Simulation summary

| formula | symmetry | system | functional | remark | surface energy γ [J/m2] |
|---|---|---|---|---|---|
| Ag2LiCl2Br | P3m1 | (11-20) surface, 7.7 Å film | PBEsol | - | 0.12 |
| orthorhombic palladium monogermanide(010) surface | - | 7.0-Å-thick slab | optB86b-vdW | doubtful: it includes the strain energy of another functional's geometry | 1.41 |
| rock-salt zirconium(III) nitride(110) surface | - | 8.1-Å-thick slab | PBEsol | doubtful: it includes the strain energy of another functional's geometry | 2.90 |
| aluminum orthotantalate(110) surface | I4₁md | 4.6-Å-thick slab | PBEsol | - | 1.17 |
| ordered RhSi₀.₅Ge₀.₅(010) surface | Pmc2₁ | 6.4-Å-thick slab | LDA | doubtful: it includes the strain energy of another functional's geometry | 2.58 |
| chalcopyrite copper indium ditelluride(110) surface | - | 8.7-Å-thick slab | PET-OMat-S (machine-learned potential) | - | 0.28 |
| CsRbPt3S4 | Fmm2 | (110) surface, 11.0 Å film | PET-MAD-S 1.6 (machine-learned potential) | - | 0.85 |
| Al₄Ni₃Pt(110) surface | P4/mmm | 10.2-Å-thick slab | PET-OMat-S (machine-learned potential) | - | 1.41 |
| GaLuO₃(001) surface | C2/m | 11.9-Å-thick slab | PBEsol | - | 1.62 |
| Ba₂S₃(110) surface | I4₁md | 4.3-Å-thick slab | PET-MAD-S 1.6+D3(BJ) (machine-learned potential) | - | 0.50 |
| orthorhombic nickel monogermanide(100) surface | Pnma | 5.3-Å-thick slab | LDA | - | 1.96 |
| Hf2TiCN2 | I4/mmm | (110) surface, 8.9 Å film | PBE | - | 1.44 |
| Heusler SnMnNi₂(110) surface | Fm-3m | 6.4-Å-thick slab | PBE | - | 1.25 |
| BiZnCaF(100) surface | P4/nmm | 6.3-Å-thick slab | PET-MAD-S 1.6 (machine-learned potential) | - | 0.47 |
| Sc₄YN₅(110) surface | I4/mmm | 4.6-Å-thick slab | PET-OMAD-S (machine-learned potential) | - | 1.18 |
| TiSi2O6 | C2/c | (001) surface, 5.0 Å film | PBEsol | doubtful: it includes the strain energy of another functional's geometry | 2.05 |
| ZnCdMgO₃(100) surface | P2₁/m | 11.0-Å-thick slab | r2SCAN | - | 2.02 |
| ordered Hf₀.₅Zr₀.₅O₂(010) surface | Pmmn | 7.1-Å-thick slab | CHGNet 0.3.0+D3(BJ) (machine-learned potential) | - | 1.15 |
| SnAl₃Y₂Si(010) surface | Cm | 6.2-Å-thick slab | PBEsol | - | 1.23 |
| Cu₃AgCo(010) surface | Imm2 | 5.5-Å-thick slab | PET-OMat-S (machine-learned potential) | - | 1.51 |
| AlInPAs(11-20) surface | R3m | 6.1-Å-thick slab | PBE | doubtful: it includes the strain energy of another functional's geometry | 0.62 |
| galena (lead monosulfide) | - | (110)-oriented surface, 14.6-Å-thick slab | MACE-MPA-0 (machine-learned potential) | - | 0.32 |
| NiCoGeSi(010) surface | Pmc2₁ | 17.5-Å-thick slab | PBEsol | - | 2.25 |
| 2H-CuGaO₂(10-10) surface | - | 13.1-Å-thick slab | PBE | - | 0.65 |
| B2 AlPd(110) surface | - | 8.7-Å-thick slab | PET-OMat-S (machine-learned potential) | - | 1.07 |
| HgCd₂S₂Te(11-20) surface | P3m1 | 8.6-Å-thick slab | r2SCAN | - | 0.24 |
| WCoP(001) surface | Pnma | 13.4-Å-thick slab | r2SCAN+rVV10 | doubtful: it includes the strain energy of another functional's geometry | 2.93 |
| MoTaCN(11-20) surface | P3m1 | 8.8-Å-thick slab | r2SCAN+SOC | doubtful: it includes the strain energy of another functional's geometry | 2.65 |
| B2 nickel monoaluminide(110) surface | Pm-3m | 10.2-Å-thick slab | MACE-MPA-0 (machine-learned potential) | - | 1.57 |
| GaRu₂P(100) surface | P2₁ | 9.5-Å-thick slab | LAK | doubtful: it includes the strain energy of another functional's geometry | 1.81 |
| CoNiAl2 | P4/mmm | (110) surface, 8.2 Å film | PET-OMat-S (machine-learned potential) | - | 1.76 |
| Zr2TiN3 | Immm | (001) surface, 4.7 Å film | PBEsol | - | 3.01 |